Simulation summary

## hydroxyl-covered (0001) face of alpha-Al2O3 with 15.3 bridged OH groups/nm², band of the antisymmetric deformation of SiH3 bonded to O (mixed with the O-Si stretch of SiH3 bonded to O; 2 modes per cell) at the reacting site after the step O-H* + SiH3(NSi2H6) → O-SiH3* + disilazane, 1.4 nm² surface cell
r2SCAN+rVV10 results
remark: such values missed their lab check in r2SCAN+rVV10; the product may have lower forms
lowest harmonic normal-mode frequency within the band: 953 cm⁻¹
ω_harm (highest mode of the band): 966 cm⁻¹

## HZO (HfZrO4) (P21), interstitial fluorine atom, alloy with ordered site occupancies
r2SCAN with HSE06 band edges results
remark: a lower state may be missing; the guest may have taken a host atom's site; the carriers may be the host's own; a charge may not be stable; a further charge may be stable
highest stable defect charge state: 2 e

## bare Mo(110), surface Mo atom (bonded to H and 10 Mo; level with the adsorbate-free surface's top heavy atom) beside intact adsorbed Hf(NEt2)4, coverage 0.65 per nm²
r2SCAN ΔSCF on r2SCAN+rVV10 geometries results
remark: its lab check passed, but had no case like this
BE(Mo 3d5/2) relative to the Fermi edge with single-line experimental calibration: 227.64 eV
XPS chemical shift of Mo 3d5/2 from the substrate component: -0.26 eV
initial-state contribution to the substrate-referenced molybdenum 3d5/2 binding-energy shift: -0.12 eV
final-state contribution to the Mo 3d5/2 core-level shift relative to the substrate peak: -0.14 eV

## in-plane W diffusion at the Ir(111)/TiN(111) coincidence interface (Ti-terminated TiN), commensurate 16:13 interface supercell, rotated 13.9°, TiN strained 0.8%/0.8%
r²SCAN results
remark: this method missed its lab check; an idealized interface; metastable, as the host can rebuild around the defect
relative energy of the substitutional W–vacancy pair on Ir sites, referenced to the most stable W state there: 1.22 eV

## the gas-phase dissociative electron attachment e⁻ + SeH(NiPr2) → Se(NiPr2)⁻ + H
r2SCAN-D4//ωB97X-D3(BJ) results
remark: not checked against measurements
thermochemical threshold Eth(0 K): 1.28 eV

## amorphous In-Ga-Zn-O (In:Ga:Zn = 1:4:1), 11 non-hydroxyl O atoms (those within 4 Å of the defect) at interstitial H (charge +1; as a hydroxyl; nearest metals Ga at 2.5 Å, Ga at 2.5 Å, Ga at 2.8 Å, Ga at 2.8 Å and In at 3.0 Å)
r²SCAN results
remark: not checked against measurements; a learned potential made the glass; without the cell's charged background, about 0.2 eV higher per unit of positive charge
mean O 1s ΔBE (initial state, same atoms, defective minus defect-free): 0.09 eV

## germanium (Ge), indium at a substitutional site next to nitrogen at a substitutional site, total magnetization (μB): 0 for q = 0, 1 for q = -1
HISS results
remark: depends on the cell's size; such values missed their lab check
luminescence band width at 0 K for capture of an electron by the defect with charge 0: 0.05 eV
0 K emission peak width (FWHM) for capture of a VBM hole by the -1 charge state: 0.06 eV

## germanium vacancy (V_Ge) in the vicinity of the Ge(001)-Al2O3 interface, 0.6 Å into the Ge from interface 1, the upper (001) face of Ge against Al2O3, at a site bonded to 2 Ge + 2 O
HSE results
remark: one site in one model; the defect moves or rebonds away from this site; its rebonding leaves an atom further out short of a bond
total spin magnetization in charge state -3: 1 Bohr magnetons
minimum O-Ge distance across the vacancy (q = -3): 1.75 Å
largest Hirshfeld-projected spin on any one atom, an Ge atom, charge state -3: 0.25 Bohr magnetons

## a single Ir adatom at a close-packed step of Nb(110)
GGA-PBEsol results
remark: the same calculation in r2SCAN+rVV10 missed its lab check on metal adatoms; one such structure, met by chance
atomic adsorption energy with respect to the isolated atom, once incorporated into or reconstructing the surface: -9.387 eV

## monoclinic HfO2 (P21/c), In on Hf's site next to N on O's site, charge -1, spin 1/2, on the O site with 3 Hf at a mean 2.08 Å, about C1 symmetry, nucleus: Hf with 6 O at 2.04 to 2.23 Å and 1 N at 2.10 Å, 2.1 Å from the atom with the most spin
DD-PBE0 on HSE06 geometries results
remark: this charge is never the stable one; the isotropic part lacks core polarization
Hf-177 isotropic HFCC: -25.3 MHz
¹⁷⁷Hf anisotropic hyperfine parameter b (A∥ = a + 2b): 1.06 MHz

## the reaction RuF5* → RuF4* + F* on Ru(0001) precovered with 11.8 F per nm², 1.02 nm² cell
harmonic transition-state theory on rev-vdW-DF2 results
remark: this method missed its lab check on clean surfaces' barriers; an adsorbed state may be short-lived; the barrier may be too high, as the path starts above the reactants' lowest state; may be too fast, as any rise to the separated fragments isn't counted
log10(k1/s⁻¹), forward step, T = 200 °C: 4.1
log10(k1/s⁻¹), forward step, T = 300 °C: 5.9
log10(k1/s⁻¹), forward step, T = 400 °C: 7.1

## 4H-silicon carbide (P63mc), substitutional phosphorus on the silicon site next to substitutional vanadium on the silicon site, 4H polytype, charge +1, spin 1/2, on the quasi-cubic site of Si and the quasi-cubic site of Si, about C1 symmetry, nucleus: C with 3 Si at 1.87 to 1.88 Å and 1 V at 1.98 Å, 1.98 Å from the atom with the most spin
HSE results
smallest-magnitude principal value of the ¹³C hyperfine tensor: -18.0 MHz
A(¹³C) principal value (second largest in magnitude): -20.1 MHz
¹³C hyperfine principal value Azz (largest in magnitude): -21.8 MHz
core-polarization correction to the ¹³C Fermi-contact hyperfine coupling: 3.23 MHz

## CH3NCH adsorbate on Ni2Al3(10-11), Al-terminated
RPBE//rev-vdW-DF2 results
remark: the same calculation in rev-vdW-DF2 missed its lab check
formation energy relative to CH4(g), NH3(g) and H2(g): 1.99 eV

## Cu(111) (clean surface), Si atom (in H3OSi; bonded to 2 H and O, and to 3 Cu of the surface) of reacted SiH3(OH) (split into H3OSi (on Cu) and H (on Cu)), adsorbed at a surface density of 1.14 × 10¹⁴ per cm²
r2SCAN ΔSCF on r2SCAN+rVV10 geometries results
remark: not checked against measurements; other products may be lower
vacuum-referenced Si 2p3/2 BE shift (adsorbate-free substrate's work function added) from the gas-phase SiH3(OH) value for Si with bonds to 3 H and O: -2.67 eV
initial-state part of the Si 2p3/2 shift (relative to Si bonded to 3 H and O in gaseous SiH3(OH), after adding the adsorbate-free surface's work function): 0.94 eV
final-state (screening) part of the Si 2p3/2 shift (relative to Si bonded to 3 H and O in gaseous SiH3(OH), after adding the adsorbate-free surface's work function): -3.61 eV

## gaseous WF5, name: tungsten pentafluoride
G0W0@ωB97X-D3(BJ)//ωB97X-D3(BJ) results
remark: not checked against measurements
BE of occupied level 7 (levels counted from the highest, degeneracies grouped): 17.6 eV
BE of occupied level 8 (levels counted from the highest, degeneracies grouped): 18.1 eV
BE of occupied level 9 (levels counted from the highest, degeneracies grouped): 18.1 eV
BE of occupied level 10 (levels counted from the highest, degeneracies grouped): 18.6 eV
BE of occupied level 11 (levels counted from the highest, degeneracies grouped): 19.0 eV
BE of occupied level 12 (levels counted from the highest, degeneracies grouped): 36.1 eV

## bare anatase-phase TiO2 (101) substrate, C atom (bonded to O and W; one of 6 alike) of intact adsorbed W(CO)6, adsorbed at a surface density of 0.86 × 10¹⁴ per cm²
r2SCAN ΔSCF on r2SCAN+rVV10 geometries results
remark: its lab check passed, but had no case like this
C 1s core-level binding energy (CLBE, from the surface's pre-adsorption vacuum level, aligned to one measured peak): 293.22 eV